1. ordered In0.75Al0.25P (P-43m): DD-r2SCANH with spin-orbit coupling excess of the least direct gap over the band gap by DD-r2SCANH 0.00 eV
2. indium molybdenum oxide InMoO4 (Cmmm): r²SCAN density 6.32 g/cm³, energy above competing phases 47 meV/atom, cohesive energy 5.19 eV/atom
3. BiMg2O2(PO4) (Cmcm): r²SCAN energy of formation -2.5 eV/atom
4. mercury molybdenum nitride HgMoN2 (P63/mmc): r2SCAN+rVV10 energy of formation -0.2 eV/atom
5. Ca-Pt-Bi compound Ca3Pt2Bi3 (Cmcm), (041) slab: r²SCAN work function 3.3 eV
6. Bi7Ta3O18 (P1), interstitial N: the study of a defect (r2SCAN, against HSE06's band edges) defect's formation energy in mid-gap, under the growth that favours it 3.93 eV, interstitial's formation energy in mid-gap, from its element 2.90 eV
7. Ca-Cu-Ga compound Ca3Cu3Ga8 (Immm), hydrogen at an interstitial site (H_i): r²SCAN binding energy of one added H atom 0.15 eV, volume that one added H atom takes up 0.6 Å³, change of the cell's net moment with one H atom added 0.00 μB
8. Ru4ZnP2 (I4/mmm): r²SCAN volume 13 Å³/atom
9. Sc2SiSe4 (Fd-3m): HSE06 calculated least direct gap 0.54 eV, calculated band gap with spin-orbit coupling 0.48 eV
10. lutetium niobium vanadium carbide Lu7Nb8VC16 (P-1), compare: mixture: RPBE against the same mixture relaxed again energy in RPBE above the mixture of its competing phases 35 meV per atom
11. As16S17 (P1), hafnium dopant on an arsenic site (Hf_As): r2SCAN+rVV10, against HSE06's band edges defect's donor level, below the conduction-band bottom 1.61 eV, defect's acceptor level, above the valence-band top 1.29 eV, defect's deepest level, from the nearer band edge 1.24 eV, peak of the defect's emission 0.89 eV, defect's classical barrier to capture 0.51 eV
12. Ca2Mg(PO4)2·2H2O (P-1): r2SCAN+U ΔSCF, scaled to measurement estimated energy of Ce³⁺'s lowest 4f-5d absorption 3.91 eV
13. BaSi2O2N2 (Pbcn): an estimate of Ce³⁺'s light (r2SCAN+U ΔSCF and a learned potential's force constants, scaled to measurement) estimated energy of Ce³⁺'s 5d-4f emission 3.11 eV
14. ordered ZnTe0.8Se0.2 (P3m1), antimony dopant on a tellurium site (Sb_Te): the study of a defect (r2SCAN+rVV10, along one configuration coordinate) defect's Huang-Rhys factor 14.0, room-temperature width of the acceptor's emission band 0.30 eV
15. Zr4VNi4P4 (I4/m): r²SCAN elongation of the equilibrium shape 1.07, flatness of the equilibrium shape 1, share of the equilibrium shape on its main form of face 29 %, mean surface energy of the equilibrium shape 1.97 J/m², formation energy of a 5 nm particle -0.882 eV per atom, sphericity of the equilibrium shape 0.96
16. Sr-In-Bi compound SrInBi (Pnma), (001) slab: r2SCAN+rVV10 surface energy 0.6 J/m2